Simulation summary

Pd-decorated (21-31) twin boundary in hcp Ru, areal solute density 1/0.93 nm⁻² by GGA-PBEsol (remark: the same calculation in r2SCAN missed its lab check) => energy change on moving the solute from a substitutional site in bulk Ru to the most stable segregation site -0.50 eV